Simulation summary

compound; space group; system; functional; remark; lattice thermal conductivity κL at 200 K [W/(m K)]; lattice thermal conductivity κL at 400 K [W/(m K)]; lattice thermal conductivity κL at 600 K [W/(m K)]
bromellite (BeO); -; Be-site B (B(Be)), charge state +1, free-carrier scattering neglected, defect concentration 1 × 10²⁰ cm⁻³, directionally averaged; r2SCAN + T-matrix and Boltzmann transport; "this method missed its lab check on dopants that give free carriers; the defect's scattering is probably a little low"; 463; 180; 114
diamond cubic Si; Fd-3m; Ta on Si's site, charge +1, Ta relaxed off the site, no free-carrier scattering, 1e20 defects/cm³; PBEsol (partly with r2SCAN force constants) + T-matrix and Boltzmann transport; "the same calculation in r2SCAN missed its lab check on dopants that give free carriers; from a small supercell, whose images affect the defect strongly"; 53.4; 32.7; 24.5
baddeleyite-type HfO2; -; Hf-site C (C(Hf)), charge state -4, off-site C (interstitial–vacancy-like), free-carrier scattering neglected, defect concentration 1×10²⁰ cm⁻³, directionally averaged; r2SCAN + T-matrix and Boltzmann transport; "this method missed its lab check on dopants that give free carriers; the defect's scattering is probably a little low; the host's anharmonic force constants fit less well than usual"; 11.3; 6.89; 5.13
diamond (C); -; Ni on a lattice site (Ni(C)), defect charge +1, spin moment 1 μB, 1×10²⁰ defects per cm³, phonon-electron scattering not included; r2SCAN + T-matrix and Boltzmann transport; "this method missed its lab check on dopants that give free carriers; leaves out scattering by the defect's spin or reorientation; rough, as its spin state depends on the k-points; rough, as a distortion around the defect is nearly unstable"; 226; 337; 339
4H-SiC; -; C-site Ga (Ga(C)), 4H polytype, C(h) site, q = -1, no phonon-carrier scattering, defect concentration 1×10²⁰ cm⁻³, directionally averaged; HSE06 (partly with r2SCAN force constants) + T-matrix and Boltzmann transport; "the same calculation in r2SCAN missed its lab check on dopants that give free carriers; the defect's scattering is probably a little low"; 293; 134; 92.7
α-Al2O3; R-3c; Si on Al's site, charge -1, no free-carrier scattering, 1e20 defects/cm³, averaged over directions; r2SCAN + T-matrix and Boltzmann transport; "this method missed its lab check on dopants that give free carriers; the defect's scattering is probably a little low"; 46.1; 21.3; 14.7
wurtzite GaN; P63mc; N-site Br (Br(N)), charge state +2, free-carrier scattering neglected, defect concentration 1 × 10²⁰ cm⁻³, directionally averaged; PBEsol (partly with r2SCAN force constants) + T-matrix and Boltzmann transport; "the same calculation in r2SCAN missed its lab check on dopants that give free carriers; the defect's scattering is probably a little low"; 137; 73.1; 52.9
wurtzite AlN; P63mc; interstitial Cl, charge +1, no free-carrier scattering, 1e20 defects/cm³, averaged over directions; r2SCAN + T-matrix and Boltzmann transport; "this method missed its lab check on dopants that give free carriers; the defect's scattering is probably a little low"; 200; 108; 77.9